Within r2SCAN, the Ti₅Co₆Zn(001) surface (Immm) (thickness t = 6.2 Å) (remark: doubtful) is found to have a magnetization M of 0.2 Bohr magnetons per atom.
the Heusler TaCo₂Al(110) surface (thickness t = 6.2 Å) was studied in r2SCAN, where its magnetization M equals 0.3 Bohr magnetons per atom.